Calculated properties

gaseous SOI2⁺, doublet, rearranged, cation of: diiodooxosulfur
functional: ωB97X-D3(BJ)
distance between the sulfur and oxygen atoms: 1.426 angstrom
shortest S–I distance: 2.487 angstrom

gaseous SOI2⁻, doublet, anion of: diiodooxosulfur
functional: ωB97X-D3(BJ)
distance between the sulfur and oxygen atoms: 1.465 angstrom
central atom–ligand distance d(S–I): 2.743 angstrom
θ(I–S–I): 157 degrees
angle subtended at S by I and O: 102 degrees

gaseous SO2F⁻, singlet, anion of: fluorodioxosulfur
functional: ωB97X-D3(BJ)
central atom–ligand distance d(S–O): 1.465 angstrom
distance between the sulfur and fluorine atoms: 1.739 angstrom
angle subtended at S by F and O: 100 degrees
θ(O–S–O): 113 degrees

gaseous SO2Br2, name: dibromodioxosulfur
functional: ωB97X-D3(BJ)
central atom–ligand distance d(S–O): 1.419 angstrom
central atom–ligand distance d(S–Br): 2.180 angstrom
θ(Br–S–Br): 101 degrees
angle subtended at S by Br and O: 108 degrees
θ(O–S–O): 123 degrees

gaseous SO, name: sulfur monoxide
functional: ωB97X-D3(BJ)
distance between the sulfur and oxygen atoms: 1.480 angstrom